[r2SCAN] YTiNb in I4/mmm: formation energy per atom = 0.24 eV atom⁻¹
[r2SCAN] Co2Mo5N8 in P2/c: formation energy per atom = -0.44 eV atom⁻¹
[HSE06] CaTi2O4 in Cmcm: formation energy per atom = -3.14 eV atom⁻¹
[r2SCAN+rVV10] V4SbTe3 in P6_3/mmc: formation energy per atom = -0.51 eV atom⁻¹
[r2SCAN+U] MgMo3O6 in C2: formation energy per atom = -2.15 eV atom⁻¹
[r2SCAN+rVV10] Sr3O(OH)4 in P-3m1: formation energy per atom = -2.14 eV atom⁻¹
[r2SCAN] SrCr3Si in Pmma: formation energy per atom = -0.17 eV atom⁻¹
[r2SCAN] YAg3PdO4 in P1: formation energy per atom = -1.21 eV atom⁻¹